amorphous SiO2 surface with an OH density of 4.1 nm⁻², reaction O-H* + O-ZnMe* → (O)2Zn* + CH4 (later ligand exchange; following O-H* + ZnMe2 → O-ZnMe* + CH4; the grafted Zn is bonded to one O of the surface), 1.45 nm² simulation cell; transition-state theory on HSE06-D3(BJ)//r2SCAN+rVV10 (remark: r2SCAN+rVV10 missed its lab check on barriers; may be largely strain; one patch of a glass that a learned potential made); log10 of the rate constant of crossing the barrier in s⁻¹ (100 °C): -3.6; log10 of the rate constant of crossing the barrier in s⁻¹ (200 °C): -0.3; log10 of the rate constant of crossing the barrier in s⁻¹ (300 °C): 1.8; log10 of the rate constant of crossing the barrier in s⁻¹ (400 °C): 3.3
Si(001)-2×1 with Cl termination, reaction GeCl2(g) + Cl* → GeCl3* (insertion in a surface bond) at a surface Si atom, computational cell spanning 2.36 nm^2; transition-state theory on HSE06-D3(BJ)//r2SCAN+rVV10 with a ωB97M-V cluster correction (remark: not checked against measurements); log10 of the rate constant of crossing the barrier in s⁻¹ (from the adsorbed state, 800 °C): 6.5; log10 of the rate constant of crossing the barrier in s⁻¹ (from the adsorbed state, 1000 °C): 7.3
4H-SiC(000-1) with bilayer-height steps and H termination away from the reaction site, reaction SiH3* + H* → SiH2* + H2(g) (elimination from an adsorbed fragment; the group's H leaves with the other site's H) at two neighbouring atoms of a step's edge (Si-SiH3 and Si-H), 2.62 nm² simulation cell; transition-state theory on r2SCAN+rVV10 (remark: not checked against measurements); log10 of the rate constant of crossing the barrier in s⁻¹ (1100 °C): 2.7; log10 of the rate constant of crossing the barrier in s⁻¹ (1350 °C): 4.5; log10 of the rate constant of crossing the barrier in s⁻¹ (1600 °C): 5.9
2×1-reconstructed Si(001), otherwise H-terminated, reaction SiH3Cl(g) → SiH3* + Cl* (dissociative adsorption; SiH3 goes to the Ge atom and Cl to the Si atom) at the two atoms of one dimer (bare Si and bare Ge), 2.36 nm² simulation cell; transition-state theory on r2SCAN+rVV10 (remark: this method missed its lab check on barriers); log10 of the rate constant of crossing the barrier in s⁻¹ (from the adsorbed state, 800 °C): 10.9; log10 of the rate constant of crossing the barrier in s⁻¹ (from the adsorbed state, 1000 °C): 11.1
β-Si3N4(0001) surface with 6.0 NH2/nm² and 6.0 NH/nm², reaction Hf-N-H* + BCl3 → Hf-N-BCl2* + HCl (next cycle's ligand exchange; following N-H* + HfCl4 → N-HfCl3* + HCl and then N-HfCl3* + NH3 → N-HfCl2(NH2)* + HCl and then N-HfCl2(NH2)* + NH3 → N-HfCl(NH2)2* + HCl and then N-HfCl(NH2)2* + NH3 → N-Hf(NH2)3* + HCl; the grafted Hf is bonded to one N and two NH2 of the surface), 1.50 nm² simulation cell; transition-state theory on r2SCAN+rVV10 (remark: this method missed its lab check on barriers; the products lie above the transition state); log10 of the rate constant of crossing the barrier in s⁻¹ (from an intermediate, 100 °C): 4.3; log10 of the rate constant of crossing the barrier in s⁻¹ (from an intermediate, 200 °C): 6.4; log10 of the rate constant of crossing the barrier in s⁻¹ (from an intermediate, 300 °C): 7.7; log10 of the rate constant of crossing the barrier in s⁻¹ (from an intermediate, 400 °C): 8.7
clean (111) surface of Al, reaction RuCp2 → Ru(C5H5)* + C5H5* (dissociative adsorption), 1.10 nm² simulation cell; transition-state theory on r2SCAN+rVV10 (remark: this method missed its lab check on barriers; a higher saddle may lie on the way); log10 of the rate constant of crossing the barrier in s⁻¹ (from the adsorbed state, 100 °C): -2.9; log10 of the rate constant of crossing the barrier in s⁻¹ (from the adsorbed state, 200 °C): 0.5; log10 of the rate constant of crossing the barrier in s⁻¹ (from the adsorbed state, 300 °C): 2.7; log10 of the rate constant of crossing the barrier in s⁻¹ (from the adsorbed state, 400 °C): 4.3
clean Ge(001)-2×1, reaction BH3(g) → BH2* + H* (dissociative adsorption) at the two atoms of one dimer (bare Ge and bare Ge), 2.56 nm² cell; transition-state theory on RPBE//r2SCAN+rVV10 (remark: r2SCAN+rVV10 missed its lab check on barriers); log10 of the rate constant of crossing the barrier in s⁻¹ (from the adsorbed state, 300 °C): 11.7; log10 of the rate constant of crossing the barrier in s⁻¹ (from the adsorbed state, 400 °C): 11.9; log10 of the rate constant of crossing the barrier in s⁻¹ (from the adsorbed state, 500 °C): 12.0